Computed values

We ran r²SCAN on orthorhombic zinc scandium gallium oxide (ZnScGaO<sub>4</sub>) in Imma, orthorhombic and found that its calculated smallest valence-to-conduction band separation at the same k-point is 3.42 eV.

When orthorhombic Ca<sub>3</sub>SeS<sub>2</sub> in Immm, orthorhombic is calculated with HSE06, the calculated smallest valence-to-conduction band separation at the same k-point is 3.75 eV and the calculated electronic band gap E<sub>g</sub> with SOC included is 3.12 eV.